Computed values

| Compound | Space group | Case | Functional | Remark | Result |
|---|---|---|---|---|---|
| Sr2Cu | C2/m | - | vdW-DF3-opt2 | - | DOS near E_F (about ±0.2 eV) 0.760 states/eV per atom |
| IrCoCu2Al6 | P3m1 | Au-for-Ir substitution (AuIr), 1 in 4 | r2SCAN meta-GGA | - | DOS near E_F (about ±0.4 eV) 0.232 states/eV per atom |
| MnFeAl | I4mm | (100) surface, 9.3 Å film | DFT (PBEsol) | doubtful | work function 4.02 eV |
| La2AgCu(1 1 0) slab | Pmc21 | 7.3 Å film | r2SCAN meta-GGA | - | computed band gap 0.00 eV |
| LaCuCoP2(1 0 0) slab | I-4m2 | 5.9 Å film | BLYP | doubtful: it includes the strain energy of another functional's geometry | E_surf 0.89 J m⁻² |
| Sr2InNbO6 | P21/c | Ge substituting for Nb, 1 in 4 | DFT (PBEsol) | - | total spin magnetic moment of the cell 1 μ_B; highest spin moment of any atom 0.149 μ_B |
| BaSr2Cd6N6 | P-31m | - | HSE06 hybrid DFT | - | computed band gap 0.53 eV |
| SnGe3Si | Cm | In substituting for Ge (site 1 of 6), 1 in 18 | HSE06 hybrid DFT | doubtful: it includes the strain energy of another functional's geometry | substitutional energy 0.81 eV |